Simulation summary

GGA-PBEsol run on monoclinic Au5Zn2 [C2/c] finished: elastic Debye temperature = 150.8 K
r²SCAN run on Sc3GaO, slab model of the (110) surface, ~13 Å thick, indexed on the ordered crystal's axes, outermost Sc replaced by In finished: work function = 4.1 eV
GGA-PBEsol run on tetragonal Ir8Al [I4/mmm], (001)-oriented surface, 3.8 Å thick finished: density of states within about 0.2 eV of the Fermi level = 1.693 states/eV per atom
r²SCAN run on monoclinic Sb2AsSe2 [C2/m] (remark: doubtful: it includes the strain energy of another functional's geometry) finished: energy of formation = -0.2 eV/atom
HSE run on MgY4In3, slab model of the (100) surface, approx. thickness: 10 Å, orientation: {110} (parent cubic basis), substitution: Pb for outermost In finished: work function = 3.7 eV
optPBE-vdW run on monoclinic RbTlS5 [Cm], Cl_S center (site 3 of 3), on 1 of 20 sublattice sites finished: net spin moment of the cell = 1 μB, largest spin moment on one atom = 0.211 μB
r²SCAN run on 3C-carborundum, vanadium atom occupying a Si lattice site, on 1 of 27 sublattice sites finished: net spin moment of the cell = 1 μB, largest spin moment on one atom = 0.831 μB
HSE run on Ge2Si3C5, Pb_Si center (site 2 of 3) in a sheet, on 1 of 12 sublattice sites (remark: doubtful: this method may have relaxed the cell to another structure than the given one) finished: work function = 4.6 eV